Calculated properties

Compound, Space group, Case, Functional, Remark, Result
C15 Cr₂Nb, -, -, r2SCAN, -, "E_surf for the lowest-energy termination of the most easily formed face 2.43 J/m^2; Φ (lowest-energy face, lowest-energy termination) 4.17 eV"
Pr₂Te₃O₁₂, #164, -, r2SCAN, -, calculated density 5.00 g/cm^3; E_hull (compound itself excluded from the hull) 3 meV/atom
V6TcRh, I4/mmm, (314) surface, r2SCAN, -, work function φ 4.03 eV
In₂Sc₃KSe₂S₄, #12, -, "the study of doping limits (r²SCAN+rVV10, against HSE06's band edges)", -, E_pin(p-type) − E_VBM -0.21 eV; n-type doping limit below the conduction band minimum 1.06 eV
MgBiLa₃O₄, #107, -, HSE06, -, calculated band gap E_g 0.82 eV
(110) InZn₂AgS₄ surface, #31, -, the study of adsorption in HSE06+D4 (starting from r²SCAN's structures), -, adsorption energy of oxygen from HSE06 with the D4 dispersion correction 2.39 eV; adsorption energy of sulfur from HSE06 with the D4 dispersion correction 0.87 eV; oxygen adsorption energy minus sulfur adsorption energy using HSE06 with the D4 dispersion correction 1.52 eV
ZrLaGe₂, #11, -, r²SCAN+rVV10, -, calculated density 6.97 g/cm^3; E_hull (compound itself excluded from the hull) 72 meV/atom; crystal binding energy relative to isolated atoms 5.45 eV/atom; DOS at E_F 0.42 per eV per atom
Ta₂N₃, #115, -, r2SCAN, with most of the surface rearranged, mean specific surface energy of the Wulff polyhedron 1.86 J/m^2; Wulff area fraction of the main facet family 52 %; equilibrium morphology flatness 1.11; elongation of the equilibrium crystal shape 1; ECS sphericity 0.93; ΔE_f (5 nm particle) -1.095 eV/atom
ZrCoBi, F-43m, -, r2SCAN, -, mean atomic volume 19.7 Å3/atom
GdNaGe₃₀Te₂₄Se₈, #8, -, r²SCAN+rVV10, -, calculated band gap E_g 0.34 eV
Be₂MgCaTe₄, #82, -, HSE06, -, calculated band gap E_g 2.56 eV
Pt₇Ni₃B, #38, -, r2SCAN, -, calculated density 17.44 g/cm^3; E_hull (compound itself excluded from the hull) 56 meV/atom; crystal binding energy relative to isolated atoms 5.56 eV/atom; DOS at E_F 0.71 per eV per atom